Formula & Method & Result \\
\hline
hexagonal ZrNi3(10-10)/β-TeO3(10-11) & r²SCAN+rVV10 & shortest interatomic distance across the interface 1.83 Å; interfacial dipole -1.86 eV \\
GaSb/Al0.375Ga0.625As0.4375Sb0.5625 heterojunction, pseudomorphic on GaSb(001) & HSE06 with spin–orbit coupling & band offset CBM(second layer) − CBM(first layer) -0.050 eV; band offset VBM(first layer) − VBM(second layer) 0.259 eV; computed Eg(first layer) 0.589 eV; computed Eg(second layer) 0.797 eV \\